Computed values

## hexagonal N4Nb2TaV [No. 187], neutral vanadium vacancy defect, supercell size: 32 atoms
r2SCAN results
mean outward shift of the defect site's first shell of neighbours: 0.115 Å
largest shift of a host atom: 0.138 Å

## rhombohedral Cu5Pt3 [No. 166], neutral Pt vacancy defect, supercell size: 32 atoms
r2SCAN results
mean outward shift of the defect site's first shell of neighbours: -0.055 Å
largest shift of a host atom: 0.065 Å

## monoclinic NiPt [No. 12], neutral Pt vacancy defect (next to 8 Ni and 4 Pt), supercell size: 32 atoms
r2SCAN results
mean outward shift of the defect site's first shell of neighbours: -0.062 Å
largest shift of a host atom: 0.130 Å

## tetragonal Al6GaN8Y [No. 111], neutral Ga antisite on the Al site (site 1 of 3), supercell size: 32 atoms
r2SCAN results
mean outward shift of the defect site's first shell of neighbours: 0.051 Å
largest shift of a host atom: 0.058 Å